DFT results

monoclinic HfO2 in P21/c, La on Hf's site next to Sn on Hf's site, in its lowest form at each charge by r2SCAN meta-GGA (remark: the supercell may bias an open shell's anisotropy; not checked against measurements) => lowest principal value of the elastic dipole (positive if it expands the crystal) (charge 0) 12.5 eV, middle principal value of the elastic dipole (positive if it expands the crystal) (charge 0) 20.2 eV, highest principal value of the elastic dipole (positive if it expands the crystal) (charge 0) 28.6 eV